Computed values

[r²SCAN with HSE06 band edges] V2B3 on ZnSe(110) (remark: this method failed its lab check): barrier height ΦBn = 0.91 eV, barrier height ΦBp = 1.38 eV
[r²SCAN+rVV10] cubic CdSe(100)/B3 AlSb(100) junction, coincidence cell 2 (remark: this method missed its lab check): conduction band offset of the film with respect to the substrate = -1.11 eV
[r²SCAN+rVV10] orthorhombic InGaN2(100) [wurtzite (11-20)] with a hexagonal YSi2(10-10) overlayer: shortest interatomic distance across the interface = 1.76 Å, interface dipole potential step ΔV = 0.86 eV
[r²SCAN with HSE06 band edges] a-SiO2 with a Pt3V metal gate (remark: a learned potential made the glass; doubtful): barrier height ΦBp = 4.372 eV